r2SCAN meta-GGA predicts that intermetallic Y₂ScRu₃ [Cmmm] has a CIELAB lightness of 71, a colour parameter a* of -2, a yellowness (b*) of 7 and a C* (CIELAB color) of 7.

r2SCAN+rVV10 predicts that SrZrTe₄ (strontium zirconium telluride) [Cmcm] has a CIELAB lightness of 70, a colour parameter a* of -7, a yellowness (b*) of 2 and a C* (CIELAB color) of 7.

r2SCAN meta-GGA gives hafnium diarsenide [P4/nmm] a CIELAB lightness of 78, a colour parameter a* of -3, a yellowness (b*) of 1 and a C* (CIELAB color) of 3.

r2SCAN meta-GGA predicts that FeRhAl2 [P4/mmm] has a CIELAB lightness of 79, a colour parameter a* of 2, a yellowness (b*) of 14 and a C* (CIELAB color) of 14.